Computed values

| Crystal | Space group | Case | Theory | Eg^dir − Eg (HSE06+G0W0) [eV] |
|---|---|---|---|---|
| permanganate of potash | I41/a, tetragonal | start: HSE06 | G0W0 from HSE06 | 0.07 |